{"formula": "atomic Cl adsorbed on W(110), with half a layer of O in threefold hollows (2×1)", "case": "coverage 0.88 per nm²", "xc": "vdW-DF2", "shortest interfacial Cl-W bond, adsorbate Cl to substrate W [angstrom]": 2.54}
{"formula": "HCl on the clean WC(0001) surface, W-terminated", "case": "associative (non-dissociative) adsorption at 1.14 nm⁻²", "xc": "RPBE", "remark": "at best metastable, as a reacted form is lower in r2SCAN+rVV10", "shortest interfacial Cl-W bond, adsorbate Cl to substrate W [angstrom]": 2.96}